First-principles data

BaPtBiO₆ (space group P312, trigonal) was studied in DFT (r2SCAN), where its volume equals 16 Å³/atom.